DFT results

DFT-LDA gives HfV3Si8 in No. 38 a density of electronic states g(E) within roughly 0.4 eV on either side of the Fermi level of 0.542 states/eV per atom.